First-principles data

Compound & Case & Theory & Remark & Result \\
\hline
a vacancy of O at the 180° domain wall on (010) in polar orthorhombic (Pca21) Hf0.5Zr0.5O2 & with the tetragonal pattern kept and the polar layers in register, cations ordered in planes that alternate along c, charge 0, defect at (0.25, 0.75, 0.25) of the non-polar parent's cell, 3-fold O site, one defect per 53 Å² of wall, wall moving with oxygen staying in its cation tetrahedron & r2SCAN on r2SCAN+rVV10 geometries & not checked against measurements & ΔE‡ of the domain-wall step through the defect, easier direction 0.036 eV; Eb (wall step through the defect, harder direction) 0.058 eV; overall barrier to wall passage through the defect, lower-barrier direction 0.230 eV; Ea for domain-wall motion past the defect (overall, hard direction) 0.256 eV; domain-wall motion barrier without the defect, for the same wall area 0.158 eV \\
vacancy on the O sublattice at the 180° ferroelectric domain wall on (010) in polar orthorhombic (Pca2₁) HfO2 & Pbca-like wall, tetragonal mode reversed, polar layers in registry, charge state +2, defect at (0.25, 0.75, 0.25) in the nonpolar parent cell, 3-fold coordinated O site, one defect per 106 Å² of wall, wall motion with O passing through the cation plane & r2SCAN on r2SCAN+rVV10 geometries & not checked against measurements; uncorrected for its images' field, which can attract the wall & ΔE‡ of the domain-wall step through the defect, easier direction 1.502 eV; Eb (wall step through the defect, harder direction) 1.585 eV; overall barrier to wall passage through the defect, lower-barrier direction 1.950 eV; Ea for domain-wall motion past the defect (overall, hard direction) 1.951 eV \\